* Au4CuGa [Cmmm], (010) slab, 5.4 Å film: HSE (remark: doubtful: the k-mesh, or the interpolation on it, may be too coarse) work function 4.6 eV
* CrMo, (010) surface slab, about 11 Å thick ({110} on the underlying cubic axes): LDA work function 4.8 eV
* ordered InCl0.6I0.4 [C2/m], (100) slab, 19.0 Å film: HSE03 ionization potential 5.4 eV
* CrMnV3 [C2/c], Cu_Mn, 1 in 6: GGA-PBEsol density of states within about 0.4 eV of the Fermi level 0.755 states/eV per atom
* CsK2AsO4 [I-42m], (100) surface, 6.4 Å film: HSE calculated band gap 4.3 eV
* Ca2Ta2O7 [Fd-3m], Fe substituting for Ta, 1 in 8: HSE (remark: doubtful: it includes the strain energy of another functional's geometry) substitution energy 8.5 eV
* Ca2Pt4ScSi3 [C222]: GGA-PBEsol density of states within about 0.4 eV of the Fermi level 0.549 states/eV per atom
* GaIn2Mg5 [I4/mmm], (100) slab, 11.1 Å film: GGA-PBEsol work function 3.8 eV